Computed values

* ErNaCl$_4$ [P2/c, no. 13]: r2SCAN+rVV10 shifted to the HSE06 gap (remark: 4f levels left out) onset of direct absorption at 1 per μm 6.40 eV, calculated onset above band gap 0.15 eV, onset of direct absorption at 10 per μm 6.67 eV, direct absorption at 589 nm 0.00 per μm, efficiency of an ideal solar cell 0.5 μm thick by direct absorption 0.0 %
* Zr(SeO3)2 [P21/c]: r2SCAN shifted to the HSE06 gap onset of direct absorption at 1 per μm 5.47 eV, calculated onset above band gap 0.14 eV, onset of direct absorption at 10 per μm 5.66 eV, direct absorption at 589 nm 0.00 per μm, efficiency of an ideal solar cell 0.5 μm thick by direct absorption 0.0 %